At the r2SCAN+U level, sarcopside-type cobaltous phosphate (T = 600 K) shows a κL ∥ a (within one 100 nm grain) of 1.9 W/mK, a lattice thermal conductivity along the b axis within a single 100 nm grain of 2.4 W/mK and a lattice thermal conductivity along the c axis within a single 100 nm grain of 1.9 W/mK.